Relaxed structures from a DFT study of Mg on Ga's site next to a vacancy of As in GaAs (F-43m)

They can include metastable forms and reference structures, such as a clean host or a free molecule. Learned potentials proposed many of the starting structures, and made any amorphous part.

A periodic cell (As127Ga127Mg, charge -2, net moment 2 μB), relaxed in HSE06:
255
Lattice="-11.3671 11.3671 11.3671 11.3671 -11.3671 11.3671 11.3671 11.3671 -11.3671" pbc="T T T"
Ga 11.355 8.553 -8.514
As 7.107 7.109 -7.104
As 12.785 7.113 -7.106
As 9.944 9.981 -7.102
As 7.129 12.805 -7.102
Ga 5.686 5.688 -5.684
Ga 11.368 5.69 -5.685
Ga 8.538 8.546 -5.696
Ga 5.703 11.387 -5.701
As 7.094 4.261 -4.253
As 12.785 4.262 -4.264
As 4.265 7.107 -4.264
As 9.945 7.109 -4.265
As 7.11 9.956 -4.269
As 4.272 12.794 -4.272
As 12.791 9.935 -4.25
Ga 5.692 8.535 -2.851
Ga 8.543 11.387 -2.861
Ga 5.732 14.221 -2.891
Ga 5.662 2.848 -2.821
Ga 2.844 5.688 -2.836
Ga 8.526 5.688 -2.845
Ga 14.212 5.679 -2.839
Ga 11.373 8.521 -2.835
Ga 2.851 11.377 -2.85
Ga 2.85 17.06 -2.841
As 1.402 1.439 -1.384
As 7.093 1.417 -1.415
As 4.232 4.259 -1.391
As 9.943 4.262 -1.42
As 15.632 4.26 -1.419
As 7.105 7.107 -1.424
As 12.791 7.098 -1.413
As 9.948 9.948 -1.423
As 4.269 9.954 -1.427
As 1.424 12.792 -1.424
As 7.113 12.794 -1.431
As 4.286 15.629 -1.445
As 1.424 18.482 -1.415
Ga 5.653 0.019 0.019
Ga 8.516 2.842 0.002
Ga 14.211 2.835 -0.002
Ga 19.881 2.803 0.027
Ga 0.039 5.695 0.027
Ga 5.677 5.688 -0.003
Ga 11.369 5.679 0.005
Ga 2.849 8.529 -0.007
Ga 8.529 8.528 -0.003
Ga 0.006 11.365 -0.002
Ga 5.691 11.377 -0.01
Ga 2.856 14.216 -0.015
Ga 0 17.059 0.002
Ga -0.055 0.08 0.08
Ga 2.761 2.896 0.08
As 1.403 -1.385 1.439
As 7.093 -1.415 1.418
As 4.226 1.439 1.439
As 9.944 1.414 1.415
As 15.63 1.417 1.417
As 7.095 4.261 1.423
As 12.791 4.26 1.424
As -1.423 7.08 1.438
As 4.274 7.117 1.418
As 9.946 7.103 1.423
As 1.424 9.946 1.417
As 7.11 9.954 1.417
As -1.419 12.784 1.424
As 4.266 12.792 1.417
As 1.427 15.632 1.415
As -1.42 18.48 1.423
As -1.424 1.52 1.52
As 1.321 4.265 1.52
Ga 5.662 -2.821 2.848
Ga 8.516 0.002 2.842
Ga 14.211 -0.002 2.835
Ga 19.881 0.027 2.803
Ga 11.366 2.839 2.839
Ga 17.076 2.831 2.831
Ga 2.815 5.695 2.803
Ga 8.519 5.682 2.841
Ga 0.011 8.5 2.831
Ga 5.687 8.532 2.836
Ga 11.369 8.523 2.846
Ga 2.843 11.365 2.835
Ga 8.53 11.372 2.84
Ga 0.003 14.209 2.839
Ga 5.685 14.213 2.839
Ga -2.84 17.057 2.841
Ga 2.839 17.059 2.842
Ga 2.761 0.08 2.896
Ga 5.656 2.853 2.854
Ga 14.22 5.676 2.851
Ga -2.835 11.355 2.851
Ga -2.626 5.468 2.976
Mg -0.462 3.304 3.304
As -4.185 7.026 4.233
As 7.094 -4.253 4.261
As 12.785 -4.264 4.263
As 4.232 -1.391 4.259
As 9.943 -1.42 4.262
As 15.632 -1.419 4.26
As 7.095 1.423 4.261
As 12.791 1.424 4.26
As 1.321 1.52 4.265
As 4.228 4.265 4.265
As 9.945 4.263 4.264
As 15.648 4.26 4.26
As 1.404 7.079 4.265
As 7.099 7.102 4.263
As 12.792 7.105 4.268
As -1.419 9.927 4.26
As 4.26 9.943 4.26
As 9.947 9.947 4.266
As -4.263 12.783 4.268
As 1.418 12.784 4.26
As 7.105 12.79 4.263
As -1.422 15.63 4.264
As 4.261 15.633 4.262
Ga -2.627 2.975 5.468
Ga -0.134 5.467 5.467
Ga 5.686 -5.685 5.688
Ga 11.368 -5.685 5.69
Ga 2.844 -2.836 5.688
Ga 8.526 -2.845 5.688
Ga 14.212 -2.839 5.679
Ga 0.039 0.027 5.695
Ga 5.677 -0.003 5.688
Ga 11.369 0.005 5.679
Ga 2.815 2.803 5.695
Ga 8.519 2.841 5.682
Ga 14.22 2.851 5.676
Ga -5.642 5.679 5.679
Ga 5.662 5.671 5.671
Ga 11.367 5.689 5.689
Ga -2.838 8.484 5.679
Ga 2.821 8.506 5.666
Ga 8.521 8.522 5.683
Ga -5.684 11.358 5.693
Ga -0.01 11.355 5.676
Ga 5.68 11.364 5.679
Ga -2.847 14.209 5.689
Ga 2.837 14.207 5.679
As -4.185 4.233 7.027
As -1.391 7.026 7.027
As 7.106 -7.104 7.11
As 12.785 -7.106 7.114
As 4.265 -4.264 7.107
As 9.945 -4.265 7.11
As 7.105 -1.424 7.107
As 12.791 -1.413 7.098
As -1.423 1.437 7.08
As 4.274 1.418 7.117
As 9.946 1.423 7.103
As 1.404 4.265 7.079
As 7.099 4.263 7.102
As 12.792 4.267 7.105
As -7.089 7.098 7.098
As 4.252 7.098 7.099
As 9.948 7.114 7.114
As -4.256 9.931 7.098
As 1.414 9.936 7.096
As 7.102 9.943 7.103
As -7.11 12.785 7.115
As -1.426 12.783 7.105
As 4.254 12.784 7.098
Ga 8.538 -5.697 8.547
Ga 5.692 -2.851 8.535
Ga 11.373 -2.835 8.521
Ga 2.849 -0.008 8.529
Ga 8.529 -0.003 8.528
Ga 0.011 2.831 8.5
Ga 5.687 2.836 8.532
Ga 11.369 2.846 8.523
Ga -2.838 5.679 8.484
Ga 2.821 5.666 8.506
Ga 8.521 5.682 8.522
Ga -5.687 8.529 8.529
Ga -0.013 8.476 8.476
Ga 5.674 8.516 8.516
Ga 11.36 8.546 8.547
Ga -2.851 11.359 8.526
Ga 2.831 11.357 8.517
Ga 8.52 11.364 8.532
Ga -0.005 14.206 8.523
Ga 5.676 14.203 8.521
Ga 11.355 -8.514 8.553
Ga -8.545 11.386 8.555
As 12.791 -4.25 9.935
As 9.948 -1.424 9.948
As 1.424 1.417 9.946
As -1.419 4.26 9.927
As 4.26 4.26 9.944
As 9.947 4.266 9.947
As -4.257 7.098 9.931
As 1.414 7.095 9.936
As 7.102 7.103 9.943
As -1.421 9.922 9.922
As 4.254 9.939 9.94
As 1.416 12.784 9.943
As 7.091 12.785 9.935
As 9.944 -7.103 9.981
As 7.11 -4.269 9.957
As 4.269 -1.428 9.954
As 7.11 1.417 9.954
As -7.112 9.953 9.953
As 9.95 9.976 9.976
Ga 5.703 -5.701 11.387
Ga 8.543 -2.861 11.387
Ga 2.851 -2.85 11.377
Ga 0.006 -0.002 11.365
Ga 5.691 -0.01 11.377
Ga 2.843 2.835 11.365
Ga 8.53 2.84 11.372
Ga -2.835 2.851 11.355
Ga -5.684 5.693 11.359
Ga -0.01 5.676 11.355
Ga 5.68 5.679 11.364
Ga -2.851 8.526 11.359
Ga 2.831 8.517 11.357
Ga 8.52 8.531 11.364
Ga -8.545 8.555 11.387
Ga -0.008 11.352 11.352
Ga 5.68 11.359 11.36
As 7.129 -7.102 12.805
As 4.272 -4.272 12.794
As 1.424 -1.425 12.792
As 7.113 -1.431 12.794
As -1.418 1.424 12.784
As 4.266 1.417 12.792
As -4.263 4.267 12.783
As 1.418 4.26 12.784
As 7.105 4.262 12.79
As -7.11 7.115 12.785
As -1.426 7.105 12.783
As 4.254 7.098 12.784
As 1.416 9.943 12.784
As 7.091 9.935 12.785
Ga 5.733 -2.891 14.222
Ga 2.856 -0.015 14.216
Ga 0.003 2.839 14.209
Ga 5.685 2.839 14.213
Ga -2.847 5.689 14.209
Ga 2.837 5.678 14.207
Ga -0.005 8.523 14.206
Ga 5.676 8.521 14.203
As 4.286 -1.445 15.629
As 1.427 1.414 15.632
As -1.422 4.263 15.63
As 4.261 4.262 15.633
Ga 2.85 -2.841 17.06
Ga 0 0.002 17.059
Ga -2.84 2.841 17.057
Ga 2.839 2.842 17.059
As 1.424 -1.416 18.482
As -1.42 1.423 18.481

A periodic cell (As127Ga127Mg, charge -2), relaxed in HSE06:
255
Lattice="-11.3671 11.3671 11.3671 11.3671 -11.3671 11.3671 11.3671 11.3671 -11.3671" pbc="T T T"
Ga 11.351 8.561 -8.522
As 7.117 7.123 -7.109
As 12.771 7.121 -7.105
As 9.948 9.995 -7.104
As 7.332 13.007 -7.045
Ga 5.701 5.695 -5.693
Ga 11.356 5.692 -5.688
Ga 8.545 8.558 -5.695
Ga 5.823 11.507 -5.712
As 7.107 4.263 -4.265
As 4.282 7.122 -4.279
As 9.941 7.115 -4.262
As 15.621 7.108 -4.273
As 7.125 9.979 -4.27
As 4.296 12.812 -4.274
Ga 14.196 5.68 -2.858
Ga 5.696 8.55 -2.856
Ga 2.867 11.384 -2.857
Ga 5.721 14.222 -2.853
Ga 5.678 2.846 -2.842
Ga 8.522 5.691 -2.841
Ga 11.37 8.528 -2.834
Ga 8.539 11.383 -2.831
Ga 2.859 17.059 -2.845
As 15.617 4.259 -1.452
As 4.25 4.265 -1.429
As 9.943 4.262 -1.422
As 7.096 7.112 -1.421
As 12.791 7.102 -1.418
As 9.949 9.946 -1.406
As 4.268 9.955 -1.424
As 1.428 12.782 -1.421
As 7.112 12.795 -1.408
As 4.278 15.633 -1.421
As 1.427 18.481 -1.423
Ga 5.652 0.022 0.016
Ga 8.514 2.842 -0.003
Ga 14.231 2.836 0
Ga 19.849 2.812 -0.026
Ga 2.788 2.888 0.017
Ga 0.029 5.727 -0.026
Ga 5.658 5.69 0
Ga 11.372 5.678 0.001
Ga 17.054 5.666 -0.028
Ga 2.838 8.525 -0.01
Ga 8.522 8.523 0.005
Ga 0.005 11.344 0
Ga 11.373 11.349 0.032
Ga 5.684 11.372 0.002
Ga 2.847 14.209 -0.004
Ga 5.664 17.061 0.028
As 1.395 -1.379 1.424
As 7.086 -1.397 1.435
As 12.8 -1.409 1.428
As 18.472 -1.396 1.433
As 4.22 1.446 1.424
As 9.944 1.423 1.417
As 15.671 1.44 1.435
As 1.365 4.287 1.414
As 7.088 4.263 1.416
As 12.8 4.261 1.417
As 4.238 7.103 1.433
As 9.946 7.098 1.423
As 1.401 9.905 1.435
As 7.096 9.942 1.428
As 12.798 9.926 1.44
As 4.25 12.776 1.429
As 9.944 12.784 1.436
As 1.418 15.631 1.417
As 7.095 15.63 1.435
As 4.238 18.49 1.435
Ga 11.375 -2.829 2.847
Ga 17.058 -2.819 2.838
Ga 8.515 0.018 2.85
Ga 14.241 0.02 2.837
Ga 19.898 0.077 2.825
Ga 11.374 2.846 2.835
Ga 5.647 2.858 2.846
Ga 17.15 2.871 2.833
Ga 2.764 5.677 2.825
Ga 8.514 5.679 2.836
Ga 14.237 5.673 2.843
Ga -0.03 8.425 2.833
Ga 5.66 8.517 2.839
Ga -2.831 11.338 2.843
Ga 2.822 11.334 2.837
Ga 8.518 11.36 2.848
Ga -0.004 14.202 2.835
Ga 5.671 14.2 2.847
Ga -2.838 17.062 2.836
Ga 2.823 17.06 2.85
Ga 5.648 -2.807 2.854
Ga 2.739 0.102 2.881
Ga -2.471 5.313 2.871
Ga 11.373 8.508 2.853
Mg -0.436 3.278 3.018
As 1.285 1.557 4.244
As -4.108 6.949 4.167
As 7.085 -4.244 4.26
As 12.815 -4.233 4.268
As 4.211 -1.37 4.253
As 9.947 -1.407 4.261
As 15.708 -1.342 4.272
As 7.087 1.437 4.262
As 12.806 1.438 4.255
As 4.214 4.26 4.263
As 9.946 4.265 4.257
As 15.673 4.266 4.256
As 1.201 6.876 4.322
As 7.086 7.091 4.258
As 12.803 7.092 4.267
As -1.425 9.902 4.256
As 4.183 9.867 4.272
As 9.944 9.935 4.264
As -4.25 12.772 4.267
As 1.403 12.769 4.255
As 7.075 12.761 4.268
As -1.424 15.629 4.257
As 4.248 15.629 4.261
Ga 11.38 -5.67 5.68
Ga 2.835 -2.826 5.683
Ga 8.524 -2.834 5.679
Ga 14.26 -2.788 5.67
Ga 0.042 0.039 5.688
Ga 5.668 0.007 5.683
Ga 11.378 0.022 5.669
Ga 2.802 2.799 5.688
Ga 8.517 2.853 5.679
Ga 14.239 2.864 5.672
Ga -5.615 5.707 5.651
Ga 5.65 5.663 5.672
Ga 11.372 5.68 5.685
Ga 2.701 8.384 5.655
Ga -2.866 8.456 5.651
Ga 8.513 8.508 5.674
Ga -5.677 11.346 5.685
Ga -0.023 11.336 5.672
Ga 5.63 11.315 5.67
Ga 11.369 11.36 5.683
Ga -2.838 14.203 5.685
Ga 2.819 14.198 5.669
Ga 8.511 14.195 5.68
Ga 5.676 17.052 5.679
Ga -2.396 3.234 5.773
Ga -0.393 5.237 5.773
As 9.947 -4.256 7.093
As 1.42 -1.42 7.117
As 7.1 -1.412 7.094
As 12.806 -1.393 7.082
As -1.378 1.422 7.149
As 4.261 1.421 7.117
As 9.949 1.437 7.092
As 1.419 4.22 7.149
As -4.218 4.295 7.111
As 7.093 4.267 7.106
As 12.8 4.264 7.106
As -7.075 7.095 7.094
As -1.453 7.059 7.111
As 4.229 7.083 7.097
As 9.945 7.101 7.102
As -4.254 9.916 7.094
As 1.397 9.912 7.093
As 7.086 9.926 7.088
As -7.1 12.779 7.1
As -1.423 12.775 7.106
As 4.234 12.769 7.082
As 9.944 12.783 7.096
As 1.404 15.627 7.092
As 7.097 15.628 7.093
Ga 11.353 -8.512 8.526
Ga 8.534 -5.693 8.522
Ga 14.22 -5.669 8.504
Ga 5.687 -2.846 8.515
Ga 11.38 -2.819 8.494
Ga 2.85 -0.009 8.538
Ga 8.528 0.012 8.509
Ga 5.68 2.839 8.533
Ga 11.374 2.843 8.526
Ga 2.825 5.669 8.536
Ga 8.518 5.686 8.526
Ga -5.691 8.532 8.534
Ga -0.014 8.487 8.514
Ga 5.658 8.513 8.511
Ga 11.363 8.531 8.525
Ga -2.85 11.349 8.522
Ga 2.825 11.342 8.51
Ga 8.51 11.355 8.504
Ga -0.002 14.201 8.526
Ga 5.661 14.196 8.494
Ga 0.045 2.796 8.588
Ga -2.878 5.72 8.581
As 12.775 -9.933 9.944
As 9.942 -7.101 9.948
As 7.103 -4.262 9.923
As 12.8 -4.236 9.897
As 9.95 -1.408 9.915
As 7.107 1.418 9.949
As 9.947 4.265 9.945
As 7.097 7.112 9.946
As -1.425 9.931 9.946
As 4.254 9.941 9.943
As 9.943 9.958 9.938
As -4.272 12.782 9.945
As 1.426 12.78 9.946
As 7.077 12.775 9.897
As 4.272 -1.431 9.952
As 1.451 1.391 10.007
As -1.42 4.261 9.956
As 4.262 4.259 9.961
As -4.289 7.13 9.997
As 1.413 7.097 9.959
As -7.116 9.957 9.95
Ga 8.542 -2.846 11.339
Ga 11.32 -11.314 11.385
Ga 2.856 -2.854 11.378
Ga 5.695 -0.015 11.378
Ga 2.86 2.836 11.399
Ga 8.53 2.836 11.368
Ga -2.836 2.851 11.38
Ga -0.01 5.677 11.38
Ga 5.685 5.686 11.372
Ga 11.367 5.694 11.364
Ga -2.852 8.544 11.395
Ga 2.836 8.524 11.369
Ga -8.548 8.556 11.383
Ga 8.519 8.55 11.367
Ga -0.001 11.362 11.363
Ga 5.684 11.37 11.357
As 7.121 -7.071 12.736
As 9.912 -4.28 12.736
As 9.922 -9.89 12.781
As 4.283 -4.277 12.781
As 7.118 -1.442 12.781
As 4.282 1.41 12.807
As 9.948 1.408 12.784
As 1.424 4.264 12.803
As 7.11 4.262 12.79
As -1.422 7.113 12.803
As 4.266 7.113 12.795
As 9.946 7.12 12.783
Ga 5.776 -2.934 14.22
Ga 2.873 -0.032 14.223
Ga 0.006 2.835 14.219
Ga 5.7 2.836 14.221
Ga -2.851 5.693 14.218
Ga 2.849 5.691 14.215
As 4.313 -1.472 15.618
As 1.437 1.404 15.63
As -1.423 4.264 15.633
As 4.273 4.265 15.631
Ga 2.862 -2.848 17.052
Ga 2.848 2.84 17.05
As 1.429 -1.426 18.468
As 1.425 4.264 18.463
Ga 2.828 0.013 19.899

A periodic cell (As127Ga127Mg), relaxed in DD-r2SCAN (8.6% exact exchange):
255
Lattice="-11.3151 11.3151 11.3151 11.3151 -11.3151 11.3151 11.3151 11.3151 -11.3151" pbc="T T T"
Ga 11.342 8.533 -8.534
Ga 8.515 11.344 -8.517
As 7.075 7.078 -7.077
As 12.724 7.09 -7.089
As 9.908 9.91 -7.092
As 7.078 12.728 -7.08
Ga 5.659 5.669 -5.661
Ga 11.317 5.671 -5.668
Ga 8.496 8.498 -5.673
Ga 5.662 11.319 -5.664
Ga 8.481 14.144 -5.658
Ga 5.658 16.967 -5.66
As 7.065 4.247 -4.242
As 12.727 4.25 -4.248
As 4.245 7.083 -4.247
As 9.897 7.076 -4.249
As 7.075 9.902 -4.249
As 12.727 9.901 -4.248
As 4.243 12.729 -4.245
As 7.068 15.557 -4.239
As 4.238 18.377 -4.24
Ga 5.663 2.845 -2.805
Ga 11.318 2.834 -2.828
Ga 16.982 2.816 -2.814
Ga 2.837 5.668 -2.839
Ga 8.484 5.663 -2.83
Ga 14.144 5.656 -2.829
Ga 5.66 8.493 -2.831
Ga 11.313 8.488 -2.833
Ga 2.828 11.318 -2.83
Ga 8.487 11.316 -2.834
Ga 5.654 14.142 -2.827
Ga 2.818 16.967 -2.82
As 7.073 1.414 -1.414
As 12.73 1.413 -1.414
As 18.407 1.414 -1.41
As 4.178 4.201 -1.416
As 9.899 4.247 -1.415
As 15.558 4.242 -1.416
As 1.41 7.067 -1.412
As 7.048 7.054 -1.414
As 12.727 7.073 -1.417
As 4.243 9.904 -1.414
As 9.891 9.894 -1.415
As 1.412 12.732 -1.414
As 7.072 12.728 -1.415
As 4.242 15.554 -1.411
As 1.411 18.384 -1.412
Mg 0.239 0.326 -0.241
Ga 2.595 2.743 -0.182
Ga 5.646 0.03 0.012
Ga 11.317 -0.002 0.005
Ga 16.985 0.004 -0.005
Ga 8.488 2.831 -0.001
Ga 14.147 2.828 0
Ga 5.62 5.63 0.001
Ga -0.018 5.668 0.016
Ga 11.314 5.662 0.001
Ga 16.962 5.666 0
Ga 2.822 8.488 -0.007
Ga 8.472 8.477 -0.001
Ga 14.137 8.491 -0.003
Ga -0.002 11.317 0
Ga 5.657 11.317 0.003
Ga 11.308 11.313 -0.004
Ga 2.83 14.144 0.01
Ga 8.488 14.14 0
Ga -0.005 16.974 0.003
Ga 5.66 16.959 0.008
Ga 2.8 19.779 0.052
As 4.134 1.424 1.331
As 1.422 -1.362 1.36
As 7.056 -1.409 1.414
As 12.728 -1.421 1.422
As 18.405 -1.405 1.405
As -1.402 1.448 1.4
As 9.897 1.412 1.414
As 15.561 1.414 1.412
As 1.382 4.218 1.394
As 7.056 4.235 1.405
As 12.727 4.243 1.413
As -1.426 7.085 1.424
As 4.232 7.069 1.408
As 9.894 7.072 1.416
As 15.548 7.08 1.412
As 1.412 9.903 1.413
As 7.07 9.901 1.418
As 12.723 9.903 1.413
As -1.417 12.733 1.415
As 4.254 12.732 1.427
As 9.899 12.727 1.416
As 1.413 15.559 1.418
As -1.407 18.406 1.405
As 4.256 18.371 1.42
Ga 5.653 -2.831 2.837
Ga 11.314 -2.838 2.841
Ga 16.987 -2.817 2.817
Ga 2.824 -0.036 2.816
Ga 8.476 0.001 2.827
Ga 14.147 0.001 2.826
Ga -0.051 2.839 2.838
Ga 5.595 2.826 2.774
Ga 11.313 2.825 2.826
Ga 16.971 2.829 2.832
Ga 2.823 5.635 2.803
Ga -2.837 5.661 2.835
Ga 8.474 5.654 2.824
Ga 14.144 5.656 2.827
Ga -0.001 8.49 2.83
Ga 5.652 8.483 2.825
Ga 11.308 8.493 2.832
Ga -2.827 11.314 2.825
Ga 2.827 11.317 2.827
Ga 8.486 11.316 2.837
Ga -0.002 14.146 2.832
Ga -2.821 16.989 2.819
Ga 2.829 16.972 2.837
Ga 5.677 14.142 2.852
As 7.075 -4.246 4.248
As 9.895 -1.414 4.243
As 15.563 -1.413 4.238
As 1.408 1.414 4.221
As 7.033 1.417 4.21
As 12.728 1.413 4.241
As 4.228 4.235 4.233
As 9.891 4.236 4.232
As 15.552 4.242 4.245
As -4.249 7.078 4.247
As 1.411 7.06 4.229
As 7.065 7.069 4.238
As 12.719 7.067 4.241
As -1.414 9.905 4.246
As 4.239 9.9 4.238
As -4.241 12.738 4.239
As 1.414 12.731 4.245
As -1.417 15.566 4.241
As 12.727 -4.261 4.265
As 4.251 -1.411 4.252
As -1.424 4.266 4.266
As 9.899 9.906 4.257
As 7.104 12.732 4.28
As 4.247 15.556 4.251
Ga 0.003 0.004 5.643
Ga 2.813 2.816 5.646
Ga 8.461 2.827 5.636
Ga 5.649 5.652 5.649
Ga 2.827 8.478 5.648
Ga 14.155 8.468 5.644
Ga -5.639 11.299 5.637
Ga 5.664 -5.663 5.665
Ga 11.312 -5.685 5.693
Ga 2.828 -2.83 5.653
Ga 8.488 -2.832 5.661
Ga 14.144 -2.822 5.653
Ga 5.659 -0.001 5.66
Ga 11.31 0.002 5.656
Ga 14.14 2.827 5.659
Ga 11.306 5.644 5.653
Ga -0.002 5.666 5.666
Ga -2.825 8.484 5.655
Ga 8.476 8.484 5.66
Ga 0.002 11.317 5.659
Ga 5.653 11.314 5.655
Ga 2.83 14.143 5.663
Ga -2.827 14.151 5.66
As 7.08 -7.08 7.085
As 12.73 -7.114 7.135
As 4.245 -4.245 7.072
As 9.905 -4.246 7.081
As 7.075 -1.415 7.075
As 12.728 -1.411 7.07
As -1.414 1.414 7.067
As 4.238 1.414 7.068
As 9.886 1.417 7.06
As 1.414 4.242 7.07
As 7.062 4.24 7.066
As 12.724 4.239 7.072
As -1.414 7.08 7.08
As 4.241 7.07 7.068
As 9.893 7.056 7.057
As -4.239 9.901 7.074
As 1.415 9.897 7.068
As 7.061 9.904 7.062
As 12.687 9.872 7.064
As -1.414 12.734 7.073
As 4.245 12.729 7.075
As -7.054 12.76 7.052
Ga -8.29 11.116 8.288
Ga 8.51 -5.679 8.49
Ga 5.665 -2.837 8.486
Ga 11.32 -2.827 8.491
Ga 2.828 -0.004 8.481
Ga 8.486 0.002 8.487
Ga -0.002 2.828 8.481
Ga 5.65 2.828 8.483
Ga 11.304 2.829 8.484
Ga -2.829 5.656 8.484
Ga 2.828 5.656 8.484
Ga 8.476 5.657 8.485
Ga -5.646 8.468 8.473
Ga 0.001 8.491 8.491
Ga 5.66 8.485 8.485
Ga 11.261 8.464 8.513
Ga -2.823 11.319 8.488
Ga 2.832 11.311 8.485
Ga 8.497 11.279 8.489
Ga 11.495 -8.572 8.717
As 9.919 -7.097 9.931
As 7.084 -4.255 9.902
As 4.245 -1.418 9.898
As 9.9 -1.412 9.901
As 1.412 1.413 9.899
As 7.068 1.416 9.899
As -1.415 4.243 9.901
As 4.246 4.25 9.901
As 9.895 4.244 9.9
As -4.243 7.067 9.909
As 1.415 7.073 9.901
As 7.088 7.09 9.904
As -7.065 9.872 9.941
As -1.415 9.903 9.906
As 4.246 9.901 9.902
As 9.953 9.953 9.892
Ga 8.483 -2.825 11.314
Ga 5.654 0.002 11.311
Ga 2.826 2.834 11.31
Ga 8.481 2.831 11.315
Ga -0.003 5.662 11.314
Ga 5.666 5.671 11.311
Ga -2.834 8.493 11.32
Ga 2.831 8.488 11.315
Ga 8.532 8.533 11.287
Ga 8.475 -8.475 11.364
As 7.047 -7.049 12.737
As 7.067 -1.41 12.727
As 4.24 1.419 12.727
As -4.234 4.236 12.737
As 1.413 4.247 12.729
As 7.072 4.251 12.73
As -1.418 7.072 12.735
As 4.247 7.076 12.731
Ga 5.658 -2.831 14.138
Ga 2.825 0.004 14.136
Ga -0.001 2.831 14.14
Ga 5.653 2.836 14.14
Ga 2.829 5.663 14.144
Ga -2.826 5.654 14.154
As 4.239 -1.414 15.552
As 1.412 1.414 15.555
As -1.407 4.235 15.572
As 4.241 4.247 15.563
Ga -0.014 0.03 16.983
Ga -2.776 2.826 17.033
Ga 2.803 2.845 16.965
As -1.333 1.424 18.495
